According to DFT (LDA), the (111) surface of Ca3Sr (Pm-3m) (9.7 Å film) (remark: doubtful) has a density of states within about 0.2 eV of the Fermi level of 1.231 states/eV per atom.
At the rev-vdW-DF2 level, hexagonal GeSb2Te4 (R-3m) shows a volume of 31.1 Å³/atom.
At the DFT-r2SCAN level, a neutral As-on-Pd antisite in SrPd2As2 (I4/mmm) (25-atom cell) shows a density of states within about 0.4 eV of the Fermi level of 0.384 states/eV per atom.
At the SevenNet-l3i5 (machine-learned potential) level, the rutile-type SiO2(100) surface (6.3 Å film) shows a surface energy of 1.05 J/m2. Experiment gives SiO2 (amorphous) a mean surface energy of 0.26 J/m² (296 K, total surface energy, anhydrous, heat of solution).
At the DFT-PBE level, Ag2F (P-3m1) shows a density of states within about 0.2 eV of the Fermi level of 0.117 states/eV per atom.
At the DFT-PBEsol level, a sheet of ZrS2 shows a lattice constant a of 3.628 Å and a height between the outermost atoms of 2.899 Å.
At the PBE+D3(BJ) level, a sheet of CdI2-type MgBr2 (2 layers) shows an ionization energy of 7.32 eV.
At the DFT (LDA) level, a (110) film of GaSb (about 9 Å thick, with P for the outermost Sb) shows an electron affinity of 4.70 eV.
According to rev-vdW-DF2, a sheet of SnO (Pbcm) (2 layers) has a cleavage energy of 0.35 J/m2.
At the DFT-PBEsol level, the C40 NbSi2(0001) surface (10.9 Å film) shows a density of states within about 0.2 eV of the Fermi level of 0.771 states/eV per atom.
At the DFT-PBEsol level, the point defect P_C (site 1 of 3) in 6H-SiC (1 in 24) shows a substitution energy of 2.45 eV.
At the SevenNet-0 (machine-learned potential) level, Al4Li5 (P-3m1) shows a formation energy of -0.18 eV/atom.
According to DFT-PBE, Ga3K2 (I4/mmm) (remark: doubtful: it includes the strain energy of another functional's geometry) has a formation energy of -0.11 eV/atom.
At the DFT-PBEsol level, the (010) face of scotlandite (PbSO3) (8.0 Å film) shows a surface energy of 0.43 J/m2.
At the LAK level, a neutral Al vacancy in Ga3AlN3P (P3m1) (32-atom cell, from the pure elements) (remark: doubtful: it includes the strain energy of another functional's geometry) shows a formation energy of 1.58 eV.
At the DFT (LDA) level, a (001) film of In (about 11 Å thick, with Al for the outermost In) (remark: doubtful) shows a work function of 4.46 eV.
According to RPBE, the (010) surface of MgZn3O4 (Cm) (6.5 Å film) has an electron affinity of 3.33 eV.
According to DFT-PBEsol, a neutral Si-on-Ti antisite in TiSiO4 (F-43m) (24-atom cell) has a mean outward shift of the defect site's first shell of neighbours of -0.151 Å and a largest shift of a host atom of 0.151 Å.
According to r²SCAN+D3(BJ), the point defect H_i⁰ in MoTiS3Se (P3m1) (24-atom cell) (remark: doubtful: the average over energy may be far from the value at the Fermi level itself, and can even change the other way) has a density of states within about 0.4 eV of the Fermi level of 0.182 states/eV per atom.
According to DFT (LDA), the point defect P_Se (site 3 of 3) in ordered HfSe1.5Te0.5 (P3m1) (1 in 12) has a density of states within about 0.4 eV of the Fermi level of 0.214 states/eV per atom.
According to WC, the (111) surface of L12 Fe3Pt (Pm-3m) (6.4 Å film) (remark: doubtful: it includes the strain energy of another functional's geometry) has a surface energy of 2.23 J/m2.
According to DFT-r2SCAN, the (111) surface of AcH2 (Fm-3m) (10.1 Å film) has a surface energy of 0.61 J/m2.
According to DFT-PBE, the ordered Mg0.5Zn0.5O(11-20) surface (R-3m) (7.6 Å film) has an electron affinity of 4.16 eV.
At the DFT-PBEsol level, the (001) face of galena (PbS) (Fm-3m) (18.1 Å film) shows an ionization energy of 4.55 eV. In experiments on PbS (Fm-3m), the ionisation energy is 5 eV (photoemission threshold).